Computed values

According to SOGGA, a neutral O vacancy (site 3 of 4) in Gd2Si2O7 (P21/c) (44-atom cell, from the pure elements) (remark: doubtful: it includes the strain energy of another functional's geometry) has an E_form of 5.95 eV.
According to r²SCAN, La substituting for Ca in CaBi2O6 (P-31m) (1 in 6) has a calculated energy of the lowest unoccupied state relative to the highest occupied state of 0.000 eV.
At the BLYP level, the (11-20) surface of K2Na2HgAs2 (R-3m) (5.3 Å film) (remark: doubtful: it includes the strain energy of another functional's geometry) shows a specific surface energy of 0.23 J m-2.
At the SCAN level, a W substitutional on Zr (WZr) in PdTiZr (#129) (sublattice concentration 1/8) (remark: doubtful: it includes the strain energy of another functional's geometry) shows a substitutional energy of 1.54 eV.